First-principles data

formula  symmetry  case  method  remark  energy of substitution [eV]
MgSc2Zn  P4mm, tetragonal  Al_Zn center, 1 in 8  PBEsol  -  -0.09
CsCl-type CoSi  Pm-3m  Mo substituting for Co, 1 in 16  BEEF-vdW  doubtful: it includes the strain energy of another functional's geometry  0.49
Pb2ZrTiO6  R3m  Au substituting for Pb (site 2 of 2), 1 in 8  r2SCAN  -  4.32
La2Ag2O5  C2/m, monoclinic  Zn_Ag center, 1 in 8  HSE06  doubtful: it includes the strain energy of another functional's geometry  -2.81
SrSi2-type BaSi2  -  S_Si center, 1 in 32  PBEsol  -  -0.59
AlB2-type VB2  P6/mmm, hexagonal  Br_B center, 1 in 16  LDA  doubtful: it includes the strain energy of another functional's geometry  9.89
Hf5Rh4Zn  P4/mmm, tetragonal  Nb_Hf center (site 1 of 3), 1 in 20  PBEsol  doubtful  1.19
Pt3Bi2Se2  I213, cubic  Pb_Pt center, 1 in 12  HSE06  doubtful: it includes the strain energy of another functional's geometry  1.94
InGa4AlSb6  Pm, monoclinic  Sn_Al center, 1 in 4  PBEsol+D3(BJ)  doubtful: it includes the strain energy of another functional's geometry  0.56
Sn2Sb2Te5  P-3m1  Ge substituting for Sb, 1 in 8  rev-vdW-DF2  doubtful  -0.01
Na2InRhO4  P2/m, monoclinic  Mg_Na center (site 1 of 2), 1 in 8  HSE06  doubtful: it includes the strain energy of another functional's geometry  -0.51
ZrTiTe4  P2/m, monoclinic  S_Te center (next to 1 Ti and 2 Zr), 1 in 16  r²SCAN+D3(BJ)  -  -1.11